Calculated properties

O vacancy in an a-Al$_2$O$_3$ stack contacted on both sides by TaN(001) electrodes, site in the amorphous Al$_2$O$_3$ film with 4 Al bonds, 3.9 Å from the electrode's outermost plane at interface 1, 8.0×10¹³ cm⁻² by LAK (remark: one site in one model; includes another atom's leaving its site) => electron transfer to the electrode from the defect (QTAIM/Bader), number of electrons -0.03
substitutional Si on the Hf site in the TiN(111)/orthorhombic Hf$_{0.5}$Zr$_{0.5}$O$_2$/TiN(111) stack with 5.6 extra O atoms per nm², distance 2.0 Å to the electrode's outermost atomic plane, interface 1, bonds to 7 O, 6.3×10¹³ cm⁻² by LAK (remark: one site in one model; the defect moves or rebonds away from this site) => electron transfer to the electrode from the defect (QTAIM/Bader), number of electrons -0.70, q$_B$(Si), the net Bader charge 0.72 e
Ti_Hf substitutional defect in the TiN(001)/m-HfO$_2$(010)/TiN(001) heterostructure with 7.5 O/nm² in excess, distance 2.9 Å to the electrode's outermost atomic plane, interface 1, bonds to 7 O, 9.4×10¹³ cm⁻² by HSE06 hybrid DFT (remark: one site in one model) => electron transfer to the electrode from the defect (QTAIM/Bader), number of electrons 0.00, q$_B$(Ti), the net Bader charge 2.40 e
oxygen interstitial in an amorphous Al$_2$O$_3$ capacitor stack with Mo(110) electrodes, 3.8 Å from the electrode's outer plane at interface 1, in the amorphous Al$_2$O$_3$, 8.9×10¹³ per cm² by r2SCAN meta-GGA (remark: one site in one model; includes another atom's leaving its site) => electron transfer to the electrode from the defect (QTAIM/Bader), number of electrons -1.37, q$_B$(O), the net Bader charge -1.73 e, nearest-neighbor distance of the O atom, to Al 1.76 Å
La_Si in the Ru(0001)/a-SiO$_2$/Ru(0001) stack with 1.1 excess O per nm², distance 2.8 Å to the electrode's outermost atomic plane, interface 1, bonds to 4 O, 10.5×10¹³ cm⁻² by LAK (remark: one site in one model; includes another atom's leaving its site) => electron transfer to the electrode from the defect (QTAIM/Bader), number of electrons -0.31, q$_B$(La), the net Bader charge 2.14 e